Calculated properties

formula, space group, functional, heat of formation [eV atom⁻¹]
tetragonal BaAlSiF, "P4/nmm, tetragonal", r2SCAN+D4+SOC, -1.82